First-principles data

formula; space group; method; result
Y4Te2SeS4; C2/m, #12; r²SCAN+rVV10; "energy above hull 11 meV/atom; cohesive energy 5.45 eV/atom; density 4.66 g/cm³; formation energy with spin-orbit coupling -2.053 eV/atom"
BaAg2NpBr8; P-1, #2; r²SCAN+rVV10 shifted to the HSE06 gap; "refractive index at long wavelengths 1.98; electronic permittivity 3.93; refractive index at 589 nm 2.12; birefringence at long wavelengths 0.096; birefringence at 589 nm 0.236; onset of direct absorption at 1 per μm 2.00 eV"